formula  space group  functional  result
SrLaO2Br  Cmcm  HSE  mean atomic volume 23.2 Å3/atom
SrAs3  C2/m  r2SCAN+rVV10  formation enthalpy -0.75 eV atom⁻¹
K2NaBN2  No. 12  HSE  calculated smallest valence-to-conduction band separation at the same k-point 2.96 eV; density 2.27 g cm⁻³; E_hull (compound itself excluded from the hull) 36 meV atom⁻¹
BaNi2Ge2  I4/mmm  r2SCAN+rVV10  net magnetic moment μ 0.00 μB/atom